According to HSE06 on r2SCAN geometries, a Zn atom (neighbours O at 1.93, 1.99, 2.01 and 2.12 Å; H at 1.68 Å; nearest metal In at 3.06 Å; 1.68 Å from the defect) at interstitial H (charge 0; as H on metal; nearest metals Zn at 1.7 Å, Ga at 2.5 Å, In at 2.8 Å, Ga at 2.9 Å and In at 2.9 Å) in amorphous In-Ga-Zn oxide (In:Ga:Zn = 3:2:1) (remark: a learned potential made the glass; this form is never the stable one in HSE06) has a s-orbital spin population in the atom's PAW sphere of -0.014 electrons, a np↑ − np↓ within the atomic PAW sphere of 0.003 electrons and a d-orbital spin population in the atom's PAW sphere of 0.093 electrons.